compound & case & theory & remark & [0 0 1] migration barrier [eV] \\
\hline
α-quartz GeO₂ & Na diffusing interstitially, q = +1 & RPA+ on r2SCAN's orbitals & 1 of the search's elastic bands or relaxations gave no result, which could hide a lower path; this method missed its lab check & 0.09 \\